Simulation summary

MoTi3CN (Imm2) by PBE+rVV10L → mean density of states in a window of roughly ±0.2 eV centred on EF 0.485 states/eV per atom
Al4CuRu (100) surface (I422), 8.9 Å thin film by LDA → mean density of states in a window of roughly ±0.2 eV centred on EF 0.538 states/eV per atom
PtRh (11-20) surface (R-3m), 5.4 Å thin film by PBEsol → mean density of states in a window of roughly ±0.2 eV centred on EF 2.002 states/eV per atom
C54 TiGe2 (Fddd), (100) surface, 5.0 Å film by MS2 → mean density of states in a window of roughly ±0.2 eV centred on EF 0.687 states/eV per atom
Al4Co3 (001) surface (C2/m), 13.5 Å thin film by WC → mean density of states in a window of roughly ±0.2 eV centred on EF 0.973 states/eV per atom
Sn8CuAu (010) surface (C222), 11.8 Å thin film by PBE+rVV10L (remark: doubtful) → mean density of states in a window of roughly ±0.2 eV centred on EF 0.520 states/eV per atom
In2PSb (R3m) by PBEsol → mean density of states in a window of roughly ±0.2 eV centred on EF 0.047 states/eV per atom
rhombohedral Bi (11-20) surface, 13.7 Å thin film by PBE → mean density of states in a window of roughly ±0.2 eV centred on EF 0.282 states/eV per atom
AuSe (C2/m) by revPBE → mean density of states in a window of roughly ±0.2 eV centred on EF 0.216 states/eV per atom, average vF 5.764 10⁵ m/s
CuAu-type InMg (101) surface, 13.1 Å thin film by PBEsol → mean density of states in a window of roughly ±0.2 eV centred on EF 0.470 states/eV per atom
Ti2NbN3 (I4/mmm), (001) surface, 19.2 Å film by PBE → mean density of states in a window of roughly ±0.2 eV centred on EF 0.438 states/eV per atom
Ni2GeSi (Pmc21) by LDA → mean density of states in a window of roughly ±0.2 eV centred on EF 0.286 states/eV per atom
alpha-SnO (P4/nmm) by optB86b-vdW → mean density of states in a window of roughly ±0.2 eV centred on EF 0.032 states/eV per atom
TiZrSi4 (F222) by WC → mean density of states in a window of roughly ±0.2 eV centred on EF 0.348 states/eV per atom
CdAg2Li (110) surface (Fm-3m), 11.7 Å thin film by r²SCAN+D3(BJ) (remark: doubtful) → mean density of states in a window of roughly ±0.2 eV centred on EF 0.322 states/eV per atom
Mo2MnMgN4 (11-20) surface (P-3m1), 5.7 Å thin film by PBEsol → mean density of states in a window of roughly ±0.2 eV centred on EF 0.569 states/eV per atom, spin polarization P close to the Fermi level -26.27 %